{"formula": "RbBiO2", "sg": "C2/c", "xc": "r2SCAN meta-GGA", "calculated density [g/cc]": 6.34, "cohesion energy [eV/atom]": 3.64}
{"formula": "ZnIn2P4", "sg": "I-42d", "xc": "r2SCAN+rVV10", "ΔHf [eV/atom]": -0.23}